Calculations on the band of the antisymmetric Hf-O stretch of O bonded to C and Hf (mixed with the O-C stretch of CH3 bonded to O; one mode per cell) at the reacting site before the step O-H* + O-Hf(OMe)3* → (O)2Hf(OMe)2* + MeOH (earlier: Hf(OMe)4 monomer binds at O-H and loses OMe as MeOH) on amorphous SiO2 with 4.1 OH per nm² (1.5 nm² cell) with rev-vdW-DF2 (remark: not checked against measurements; one small patch, and a learned potential made the glass; less sure, as it couples to atoms that were held) yield an infrared intensity per cell for polarization perpendicular to the surface of 21 km/mol.

With rev-vdW-DF2, we obtain for the band of the Si-H stretch of SiH bonded to three Si (one mode per cell) beside the reacting site before the step SiH2Cl2(g) → SiH2Cl* + Cl* (at two neighbouring top atoms (bare Si and bare Si)) on otherwise H-terminated Si(111) (lateral cell size 1.2 nm²) (remark: not checked against measurements) an infrared intensity per cell for polarization perpendicular to the surface of 13 km/mol.

With r2SCAN+rVV10, we obtain for the band of the scissor of NH2 bonded to Ga (2 modes per cell) at the reacting site before the step N-H* + SiMe3(NMe2) → N-SiMe3* + HNMe2 on GaN(10-10) fully covered with Ga–NH2 and N–H groups (one adsorbate per top-layer Ga or N) (lateral cell size 1.0 nm²) (remark: not checked against measurements) an infrared intensity per cell for polarization perpendicular to the surface of 20 km/mol.

With PBEsol, we obtain for the band of the bend of OH bonded to Hf and Si (2 modes per cell) at the reacting site after the step O-H* + HfCl4 → O-HfCl3* + HCl on 4H-SiC(0001) with 1 ML of OH atop the surface Si atoms (lateral cell size 1.0 nm²) (remark: not checked against measurements; an idealized termination; the product may have lower forms) an infrared intensity per cell for polarization perpendicular to the surface of 150 km/mol.

Calculations on the band of the rock of CH3 bonded to N (the 2nd highest in wavenumber of 3 such; one mode per cell) at the reacting site after the step SiMe3(NMe2) → SiMe3* + NMe2* on W(110)-(2×1)-O with O in threefold hollows at half-monolayer coverage (lateral cell size 1.1 nm²) with rev-vdW-DF2 (remark: not checked against measurements; the product may have lower forms) yield an infrared intensity per cell for polarization perpendicular to the surface of 0.4 km/mol.

With r2SCAN+rVV10, we obtain for the band of the antisymmetric Ru-C stretch of CH bonded to two C and Ru (mixed with the skeletal bend at CH bonded to two C and Ru; 2 modes per cell) at the reacting site after the step RuCp2 → Ru(C5H5)* + C5H5* on clean Al(111) (lateral cell size 1.1 nm²) (remark: not checked against measurements; the product may have lower forms) an infrared intensity per cell for polarization perpendicular to the surface of 0.1 km/mol.

Calculations on the band of the Hf-O stretch of O bonded to two Al and Hf (mixed with the Al-O stretch of O bonded to two Al and Hf; one mode per cell) at the reacting site after the step O-H* + HfI4 → O-HfI3* + HI on surface-hydroxylated α-Al2O3(0001) with bridge-bonded OH at an areal density of 15.3 nm⁻² (lateral cell size 1.4 nm²) with r2SCAN+rVV10 (remark: not checked against measurements; the product may have lower forms) yield an infrared intensity per cell for polarization perpendicular to the surface of 120 km/mol.

With PBEsol, we obtain for the band of the C-C stretch of CH bonded to two C and Ru (mixed with the bend of CH bonded to two C and Ru; the higher in wavenumber of 2 such; 2 modes per cell) at the reacting site after the step O-H* + RuCp2 → O-Ru(C5H5)* + CpH on hydroxylated monoclinic HfO2(-111), with 2.3 terminal OH and 2.3 bridging OH per nm² (1.3 nm² cell) (remark: not checked against measurements; the product may have lower forms; rough, from few k-points) an infrared intensity per cell, sum of the two in-plane polarizations of 5.6 km/mol.